Simulation summary

the reaction SiOH* → OH* + Si* on Mo/Si-terminated tetragonal MoSi2(110) was studied in optB88-vdW//rev-vdW-DF2 (remark: not checked against measurements), where its ΔE of reaction with adsorbates at infinite separation equals -0.04 eV.